Simulation summary

With TASK on r²SCAN geometries, we obtain for Sn-doped InAs (F-43m, 5.6×10²⁰ cm⁻³, 3.12% of As sites substituted) (periodic array of neutral dopants, at the undoped r2SCAN+rVV10 lattice, no spin-orbit coupling) (remark: not checked against measurements) a spectral weight retained by the unfolded band at E$_F$ of 62 %, a contribution of tin orbitals to the band on the Fermi surface (FS) of 16 % and a site-projected band weight at the Fermi surface (replaced atom, before doping) of 2.3 %.

Calculations on Si-doped AlAs (F-43m, 6.25% of As sites substituted, 1.4×10²¹ cm⁻³) (periodic array of neutral dopants, at the undoped r2SCAN lattice, no spin-orbit coupling) with r²SCAN (remark: not checked against measurements) yield a spectral weight retained by the unfolded band at E$_F$ of 65 %, a contribution of silicon orbitals to the band on the Fermi surface (FS) of 15 % and a site-projected band weight at the Fermi surface (replaced atom, before doping) of 5.1 %.

Calculations on W-doped cubic SrTiO$_3$ (Pm-3m) with 3.7% of the Ti sites substituted (6.2×10²⁰ cm⁻³) (periodic array of neutral dopants, at the undoped r2SCAN lattice, no spin-orbit coupling) with TASK on r²SCAN geometries (remark: not checked against measurements) yield a spectral weight retained by the unfolded band at E$_F$ of 68 %, a contribution of tungsten orbitals to the band on the Fermi surface (FS) of 9.8 % and a site-projected band weight at the Fermi surface (replaced atom, before doping) of 3.6 %.

Calculations on 2H-MoTe2 (P63/mmc) with Sb on 1% of the Te sites (2.6×10²⁰ cm⁻³) (bulk layered crystal, periodic array of neutral dopants, at the undoped r2SCAN+rVV10 lattice, no spin-orbit coupling) with r²SCAN on r²SCAN+rVV10 geometries (remark: not checked against measurements) yield a spectral weight retained by the unfolded band at E$_F$ of 65 %, a contribution of antimony orbitals to the band on the Fermi surface (FS) of 6.7 % and a site-projected band weight at the Fermi surface (replaced atom, before doping) of 0.3 %.

With r²SCAN, we obtain for 3C-SiC (F-43m) with Be on 6.25% of the Si sites (3.0×10²¹ cm⁻³) (periodic array of neutral dopants, at the undoped r2SCAN lattice, site symmetry -43m, no spin-orbit coupling) (remark: not checked against measurements; another form is close in energy, and other methods may prefer it; the band is ill-defined at some k-points) a spectral weight retained by the unfolded band at E$_F$ of 65 %, a contribution of beryllium orbitals to the band on the Fermi surface (FS) of 4.4 % and a site-projected band weight at the Fermi surface (replaced atom, before doping) of 1.8 %.

Calculations on Mg-doped BAs (F-43m, 3.12% of B sites substituted, 1.1×10²¹ cm⁻³) (periodic array of neutral dopants, at the undoped r2SCAN lattice, no spin-orbit coupling) with TASK on r²SCAN geometries (remark: not checked against measurements) yield a spectral weight retained by the unfolded band at E$_F$ of 68 %, a contribution of magnesium orbitals to the band on the Fermi surface (FS) of 2.3 % and a site-projected band weight at the Fermi surface (replaced atom, before doping) of 1.3 %.

Calculations on ZnO (P63mc) with Bi on 6.25% of the Zn sites (2.6×10²¹ cm⁻³) (periodic array of neutral dopants, at the undoped r2SCAN lattice, no spin-orbit coupling) with LAK on r²SCAN geometries (remark: not checked against measurements) yield a spectral weight retained by the unfolded band at E$_F$ of 53 %, a contribution of bismuth orbitals to the band on the Fermi surface (FS) of 17 % and a site-projected band weight at the Fermi surface (replaced atom, before doping) of 2.7 %.

With TASK on r²SCAN geometries, we obtain for BAs (F-43m) with Zn on 6.25% of the B sites (2.3×10²¹ cm⁻³) (periodic array of neutral dopants, at the undoped r2SCAN lattice, no spin-orbit coupling) (remark: not checked against measurements) a spectral weight retained by the unfolded band at E$_F$ of 66 %, a contribution of zinc orbitals to the band on the Fermi surface (FS) of 9.2 % and a site-projected band weight at the Fermi surface (replaced atom, before doping) of 2.6 %.